DFT results

crystal	space group	case	functional	relaxed interlayer spacing (layers 1 and 2 from the top) [Å]	relaxed interlayer spacing (layers 2 and 3 from the top) [Å]	relaxed interlayer spacing (layers 3 and 4 from the top) [Å]
TaC	Fm-3m	free-standing 1.12 nm thick (100) film, 5 atomic layers	r2SCAN meta-GGA	2.205	2.232	2.232